Task: estimate the anisotropic Eliashberg theory in PBEsol result for La2AgSi3 in No. 187.
Answer: anisotropic Eliashberg Tc 8.2 K

Q: What does r²SCAN+rVV10 give for a (001) slab of ordered Zr0.75Ti0.25O2 in No. 121?
A: The surface energy σ is 1.54 J m-2.

Task: estimate the Boltzmann equation in r²SCAN result for ZnSi5As2 in No. 115 (temperature: 300).
Answer: isotropic average of the lattice thermal conductivity at 300 K at the r2SCAN level 25.4 W/m-K, κ_lat along the lowest-conductivity axis (T = 300 K, BTE, r²SCAN) 14.64 W/m-K, highest-to-lowest directional ratio of lattice thermal conductivity κl at 300 K obtained by solving the BTE with r2SCAN force constants 2.10, r2SCAN Boltzmann-equation mean phonon linewidth relative to frequency at 300 K 0.44 % and off-diagonal share of the lattice thermal conductivity at 300 K from r2SCAN Boltzmann transport 0.35 %

Q: What does HSE06 hybrid DFT give for Cs4ZnPbBi2Te2 in No. 49?
A: The V/N is 48.0 Å^3/atom.

Task: estimate the r2SCAN meta-GGA result for a (130) slab of Cr2AlGe3 in No. 5.
Answer: surface energy σ 0.86 J m-2

Task: estimate the r2SCAN meta-GGA result for V13O16 in No. 217.
Answer: V/N 10.2 Å^3/atom

Q: What does HSE06+D3 give for chalcopyrite CuBTe2?
A: The calculated energy band gap is 1.76 eV.

Q: What does DFT (PBEsol) give for YCoC in No. 131?
A: The mean linear thermal expansion coefficient at 300 K (full QHA, PBEsol) is 4.7 10⁻⁶/K, the absolute ratio of negative- to positive-Grüneisen mode contributions to thermal expansion at 300 K (PBEsol) is 21 %, the min. CLTE over all directions (PBEsol, T = 300 K) is -0.5 10⁻⁶/K and the PBEsol maximum directional coefficient of thermal expansion α_max at 300 K is 14.7 10⁻⁶/K.

Task: estimate the HSE06+D3 result for HfSeS in No. 160.
Answer: calculated energy band gap 1.07 eV

Task: estimate the HSE06 hybrid DFT result for monoclinic nickel diphosphide.
Answer: calculated energy band gap 1.09 eV
Measurements on it find an optical gap of 0.73 eV (298 K).

Task: estimate the r2SCAN meta-GGA result for ordered K3Ta1.5Nb1.5O12B2 in No. 6.
Answer: bulk modulus B 147 GPa

Task: estimate the G0W0 from r²SCAN (with r²SCAN's spin-orbit coupling added) result for Cd6InSb4I3 in No. 119.
Answer: calculated minimum direct band gap (G0W0+SOC) 0.95 eV and calculated difference between the direct and fundamental band gaps (G0W0+SOC) 0.00 eV

Task: estimate the r2SCAN meta-GGA result for Cu15Si4 in No. 220.
Answer: width of the spectral range with hyperbolic behavior 0.00 eV, CIELAB chroma C*ab 1, lightness index L* 79, a* 1, CIE b* 0.0 and smallest eigenvalue of the plasma frequency tensor 4.23 eV

Task: estimate the r²SCAN+U result for NiMnCr2O6 in No. 146.
Answer: modulus of rigidity 120 GPa and Young's modulus 306 GPa

Task: estimate the a learned potential, harmonic, on a structure that the potential relaxed and DFT didn't result for Ta2Si4O13 in No. 150.
Answer: wavenumber of the lowest-lying q = 0 optical phonon computed with an ML potential (negative for an unstable mode) 38 cm-1, highest Γ-point phonon frequency without LO-TO splitting (machine-learning potential) 1230 cm-1, lowest phonon frequency at cell-doubling wavevectors from a machine-learning potential (negative if imaginary) 29 cm-1, imaginary soft-mode frequency from an ML potential (most negative value, 0 if none) 0 cm-1, maximum phonon frequency (machine-learning potential) 1244 cm-1 and MLIP-predicted mean phonon wavenumber 503 cm-1

Q: What does r²SCANh give for Cs4TlZr7Ti4Nb7O42 in No. 1?
A: The ΔEf is -3.13 eV/atom.